First-principles data

PtAl<sub>4</sub> (R-3m) / PET-OMat-S (machine-learned potential) (remark: without LO-TO splitting) / highest-frequency Γ mode without LO–TO splitting: 371 1/cm